Relaxed structures from a DFT study of HfSi2 (Cmcm); C49 structure, axes c < a < b, in tension along [010]

They can include metastable forms, forms that only their symmetry keeps from distorting, and reference structures, such as a clean host or a free molecule. Many lattices were held, and may come from another functional.

The crystal (HfSi2), relaxed in r2SCAN with its tensile strain held at 1% and its other strains free:
{"group": "Cmcm", "cell": {"a": 3.647, "b": 14.742, "c": 3.636}, "sites": [["Hf", "4c", 0, 0.1063, 0.75], ["Si", "4c", 0, 0.2502, 0.25], ["Si", "4c", 0, 0.4475, 0.75]]}

The crystal (HfSi2), relaxed in r2SCAN with its tensile strain held at 2.5% and its other strains free:
{"group": "Cmcm", "cell": {"a": 3.634, "b": 14.961, "c": 3.626}, "sites": [["Hf", "4c", 0, 0.3929, 0.25], ["Si", "4c", 0, 0.0519, 0.25], ["Si", "4c", 0, 0.2497, 0.75]]}

The crystal (HfSi2), relaxed in r2SCAN with its tensile strain held at 5% and its other strains free:
{"group": "Cmcm", "cell": {"a": 3.614, "b": 15.326, "c": 3.611}, "sites": [["Hf", "4c", 0, 0.3917, 0.25], ["Si", "4c", 0, 0.0508, 0.25], ["Si", "4c", 0, 0.2497, 0.75]]}

The crystal (HfSi2), relaxed in r2SCAN with its tensile strain held at 7.5% and its other strains free:
{"group": "Cmcm", "cell": {"a": 3.595, "b": 15.691, "c": 3.597}, "sites": [["Hf", "4c", 0, 0.1095, 0.25], ["Si", "4c", 0, 0.2504, 0.75], ["Si", "4c", 0, 0.45, 0.25]]}

The crystal (HfSi2), relaxed in r2SCAN with its tensile strain held at 10% and its other strains free:
{"group": "Cmcm", "cell": {"a": 3.578, "b": 16.056, "c": 3.579}, "sites": [["Hf", "4c", 0, 0.1109, 0.25], ["Si", "4c", 0, 0.2505, 0.75], ["Si", "4c", 0, 0.4507, 0.25]]}

The crystal (HfSi2), relaxed in r2SCAN with its tensile strain held at 12.5% and its other strains free:
{"group": "Cmcm", "cell": {"a": 3.568, "b": 16.421, "c": 3.558}, "sites": [["Hf", "4c", 0, 0.3876, 0.25], ["Si", "4c", 0, 0.0488, 0.25], ["Si", "4c", 0, 0.2495, 0.75]]}

The crystal (HfSi2), relaxed in r2SCAN with its tensile strain held at 15% and its other strains free:
{"group": "Cmcm", "cell": {"a": 3.555, "b": 16.786, "c": 3.54}, "sites": [["Hf", "4c", 0, 0.3859, 0.25], ["Si", "4c", 0, 0.0482, 0.25], ["Si", "4c", 0, 0.2494, 0.75]]}

The crystal (HfSi2), relaxed in r2SCAN with its tensile strain held at 17.5% and its other strains free:
{"group": "Cmcm", "cell": {"a": 3.543, "b": 17.151, "c": 3.518}, "sites": [["Hf", "4c", 0, 0.3836, 0.75], ["Si", "4c", 0, 0.0476, 0.75], ["Si", "4c", 0, 0.2494, 0.25]]}

The crystal (HfSi2), relaxed in r2SCAN with its tensile strain held at 22.5% and its other strains free:
{"group": "Cmcm", "cell": {"a": 3.511, "b": 17.881, "c": 3.467}, "sites": [["Hf", "4c", 0, 0.1228, 0.75], ["Si", "4c", 0, 0.2506, 0.25], ["Si", "4c", 0, 0.4538, 0.75]]}

The crystal (HfSi2), relaxed in r2SCAN with its tensile strain held at 25% and its other strains free:
{"group": "Cmcm", "cell": {"a": 3.487, "b": 18.246, "c": 3.445}, "sites": [["Hf", "4c", 0, 0.1256, 0.75], ["Si", "4c", 0, 0.2506, 0.25], ["Si", "4c", 0, 0.4545, 0.75]]}

The crystal (HfSi2), relaxed in r2SCAN with its tensile strain held at 27.5% and its other strains free:
{"group": "Cmcm", "cell": {"a": 3.453, "b": 18.61, "c": 3.433}, "sites": [["Hf", "4c", 0, 0.128, 0.75], ["Si", "4c", 0, 0.2505, 0.25], ["Si", "4c", 0, 0.455, 0.75]]}

The crystal (HfSi2), relaxed in r2SCAN with its tensile strain held at 30% and its other strains free:
{"group": "Cmcm", "cell": {"a": 3.36, "b": 18.975, "c": 3.45}, "sites": [["Hf", "4c", 0, 0.1314, 0.25], ["Si", "4c", 0, 0.2497, 0.75], ["Si", "4c", 0, 0.4548, 0.25]]}

The crystal (HfSi2), relaxed in r2SCAN with its tensile strain held at 20% and its other strains free:
{"group": "Cmcm", "cell": {"a": 3.533, "b": 17.516, "c": 3.489}, "sites": [["Hf", "4c", 0, 0.1195, 0.75], ["Si", "4c", 0, 0.2506, 0.25], ["Si", "4c", 0, 0.4531, 0.75]]}

The crystal (HfSi2), relaxed in PBEsol with its tensile strain held at 1% and its other strains free:
{"group": "Cmcm", "cell": {"a": 3.644, "b": 14.515, "c": 3.633}, "sites": [["Hf", "4c", 0, 0.3947, 0.75], ["Si", "4c", 0, 0.0545, 0.75], ["Si", "4c", 0, 0.2498, 0.25]]}

The crystal (HfSi2), relaxed in PBEsol with its tensile strain held at 2.5% and its other strains free:
{"group": "Cmcm", "cell": {"a": 3.63, "b": 14.731, "c": 3.623}, "sites": [["Hf", "4c", 0, 0.394, 0.25], ["Si", "4c", 0, 0.0537, 0.25], ["Si", "4c", 0, 0.2498, 0.75]]}

The crystal (HfSi2), relaxed in PBEsol with its tensile strain held at 5% and its other strains free:
{"group": "Cmcm", "cell": {"a": 3.608, "b": 15.09, "c": 3.609}, "sites": [["Hf", "4c", 0, 0.1072, 0.75], ["Si", "4c", 0, 0.2502, 0.25], ["Si", "4c", 0, 0.4474, 0.75]]}

The crystal (HfSi2), relaxed in PBEsol with its tensile strain held at 7.5% and its other strains free:
{"group": "Cmcm", "cell": {"a": 3.586, "b": 15.449, "c": 3.595}, "sites": [["Hf", "4c", 0, 0.3916, 0.75], ["Si", "4c", 0, 0.0516, 0.75], ["Si", "4c", 0, 0.2498, 0.25]]}

The crystal (HfSi2), relaxed in PBEsol with its tensile strain held at 10% and its other strains free:
{"group": "Cmcm", "cell": {"a": 3.567, "b": 15.809, "c": 3.579}, "sites": [["Hf", "4c", 0, 0.1097, 0.25], ["Si", "4c", 0, 0.2502, 0.75], ["Si", "4c", 0, 0.4493, 0.25]]}

The crystal (HfSi2), relaxed in PBEsol with its tensile strain held at 12.5% and its other strains free:
{"group": "Cmcm", "cell": {"a": 3.551, "b": 16.168, "c": 3.562}, "sites": [["Hf", "4c", 0, 0.1111, 0.25], ["Si", "4c", 0, 0.2503, 0.75], ["Si", "4c", 0, 0.45, 0.25]]}

The crystal (HfSi2), relaxed in PBEsol with its tensile strain held at 15% and its other strains free:
{"group": "Cmcm", "cell": {"a": 3.538, "b": 16.527, "c": 3.544}, "sites": [["Hf", "4c", 0, 0.3874, 0.75], ["Si", "4c", 0, 0.0493, 0.75], ["Si", "4c", 0, 0.2496, 0.25]]}

The crystal (HfSi2), relaxed in PBEsol with its tensile strain held at 17.5% and its other strains free:
{"group": "Cmcm", "cell": {"a": 3.519, "b": 16.887, "c": 3.528}, "sites": [["Hf", "4c", 0, 0.1143, 0.25], ["Si", "4c", 0, 0.2505, 0.75], ["Si", "4c", 0, 0.4513, 0.25]]}

The crystal (HfSi2), relaxed in PBEsol with its tensile strain held at 20% and its other strains free:
{"group": "Cmcm", "cell": {"a": 3.506, "b": 17.246, "c": 3.503}, "sites": [["Hf", "4c", 0, 0.3833, 0.25], ["Si", "4c", 0, 0.0481, 0.25], ["Si", "4c", 0, 0.2495, 0.75]]}

The crystal (HfSi2), relaxed in PBEsol with its tensile strain held at 25% and its other strains free:
{"group": "Cmcm", "cell": {"a": 3.464, "b": 17.964, "c": 3.451}, "sites": [["Hf", "4c", 0, 0.3767, 0.75], ["Si", "4c", 0, 0.0465, 0.75], ["Si", "4c", 0, 0.2493, 0.25]]}

The crystal (HfSi2), relaxed in PBEsol with its tensile strain held at 23.75% and its other strains free:
{"group": "Cmcm", "cell": {"a": 3.478, "b": 17.785, "c": 3.466}, "sites": [["Hf", "4c", 0, 0.3786, 0.25], ["Si", "4c", 0, 0.047, 0.25], ["Si", "4c", 0, 0.2494, 0.75]]}

The crystal (HfSi2), relaxed in PBEsol with its tensile strain held at 21.42% and its other strains free:
{"group": "Cmcm", "cell": {"a": 3.497, "b": 17.45, "c": 3.489}, "sites": [["Hf", "4c", 0, 0.3815, 0.75], ["Si", "4c", 0, 0.0477, 0.75], ["Si", "4c", 0, 0.2494, 0.25]]}

The crystal (HfSi2), relaxed in PBEsol with its tensile strain held at 22.5% and its other strains free:
{"group": "Cmcm", "cell": {"a": 3.489, "b": 17.605, "c": 3.478}, "sites": [["Hf", "4c", 0, 0.3802, 0.25], ["Si", "4c", 0, 0.0474, 0.25], ["Si", "4c", 0, 0.2494, 0.75]]}

The crystal (HfSi2), relaxed in RPBE with its tensile strain held at 1% and its other strains free:
{"group": "Cmcm", "cell": {"a": 3.694, "b": 14.867, "c": 3.669}, "sites": [["Hf", "4c", 0, 0.1063, 0.75], ["Si", "4c", 0, 0.2503, 0.25], ["Si", "4c", 0, 0.4467, 0.75]]}

The crystal (HfSi2), relaxed in RPBE with its tensile strain held at 2.5% and its other strains free:
{"group": "Cmcm", "cell": {"a": 3.681, "b": 15.088, "c": 3.659}, "sites": [["Hf", "4c", 0, 0.3929, 0.25], ["Si", "4c", 0, 0.0527, 0.25], ["Si", "4c", 0, 0.2497, 0.75]]}

The crystal (HfSi2), relaxed in RPBE with its tensile strain held at 5% and its other strains free:
{"group": "Cmcm", "cell": {"a": 3.659, "b": 15.456, "c": 3.643}, "sites": [["Hf", "4c", 0, 0.1083, 0.75], ["Si", "4c", 0, 0.2504, 0.25], ["Si", "4c", 0, 0.4484, 0.75]]}

The crystal (HfSi2), relaxed in RPBE with its tensile strain held at 7.5% and its other strains free:
{"group": "Cmcm", "cell": {"a": 3.638, "b": 15.824, "c": 3.628}, "sites": [["Hf", "4c", 0, 0.1095, 0.75], ["Si", "4c", 0, 0.2505, 0.25], ["Si", "4c", 0, 0.4493, 0.75]]}

The crystal (HfSi2), relaxed in RPBE with its tensile strain held at 10% and its other strains free:
{"group": "Cmcm", "cell": {"a": 3.618, "b": 16.192, "c": 3.611}, "sites": [["Hf", "4c", 0, 0.1109, 0.25], ["Si", "4c", 0, 0.2505, 0.75], ["Si", "4c", 0, 0.4501, 0.25]]}

The crystal (HfSi2), relaxed in RPBE with its tensile strain held at 12.5% and its other strains free:
{"group": "Cmcm", "cell": {"a": 3.607, "b": 16.56, "c": 3.591}, "sites": [["Hf", "4c", 0, 0.1123, 0.75], ["Si", "4c", 0, 0.2505, 0.25], ["Si", "4c", 0, 0.4507, 0.75]]}

The crystal (HfSi2), relaxed in RPBE with its tensile strain held at 15% and its other strains free:
{"group": "Cmcm", "cell": {"a": 3.591, "b": 16.928, "c": 3.572}, "sites": [["Hf", "4c", 0, 0.1142, 0.75], ["Si", "4c", 0, 0.2506, 0.25], ["Si", "4c", 0, 0.4514, 0.75]]}

The crystal (HfSi2), relaxed in RPBE with its tensile strain held at 17.5% and its other strains free:
{"group": "Cmcm", "cell": {"a": 3.577, "b": 17.296, "c": 3.55}, "sites": [["Hf", "4c", 0, 0.1164, 0.75], ["Si", "4c", 0, 0.2506, 0.25], ["Si", "4c", 0, 0.452, 0.75]]}

The crystal (HfSi2), relaxed in RPBE with its tensile strain held at 22.5% and its other strains free:
{"group": "Cmcm", "cell": {"a": 3.545, "b": 18.032, "c": 3.501}, "sites": [["Hf", "4c", 0, 0.3779, 0.25], ["Si", "4c", 0, 0.0465, 0.25], ["Si", "4c", 0, 0.2494, 0.75]]}

The crystal (HfSi2), relaxed in RPBE with its tensile strain held at 25% and its other strains free:
{"group": "Cmcm", "cell": {"a": 3.516, "b": 18.4, "c": 3.478}, "sites": [["Hf", "4c", 0, 0.1251, 0.75], ["Si", "4c", 0, 0.2507, 0.25], ["Si", "4c", 0, 0.4543, 0.75]]}

The crystal (HfSi2), relaxed in RPBE with its tensile strain held at 20% and its other strains free:
{"group": "Cmcm", "cell": {"a": 3.566, "b": 17.664, "c": 3.525}, "sites": [["Hf", "4c", 0, 0.119, 0.75], ["Si", "4c", 0, 0.2506, 0.25], ["Si", "4c", 0, 0.4527, 0.75]]}
